Calculated properties

polycrystalline Cu containing 0.15% Y (grain size 60 nm, Σ5(100) twist boundaries) by PBE activation and segregation energies in a Korhonen-type stress, solute and void model => log₁₀ of the time to failure in hours 2.07
Cu with 0.105% Zr, 120 nm grains and Σ5(310) boundaries by PBE activation and segregation energies in a Korhonen-type stress, solute and void model => log₁₀ of the time to failure in hours 6.39
0.15% Zr-doped Cu with 120 nm grains and Σ5(310) GBs by PBE activation and segregation energies in a Korhonen-type stress, solute and void model => log₁₀ of the time to failure in hours 6.39
polycrystalline Cu containing 0.15% In (grain size 33 nm, Σ5(100) twist boundaries) by PBE activation and segregation energies in a Korhonen-type stress, solute and void model => log₁₀ of the time to failure in hours 2.37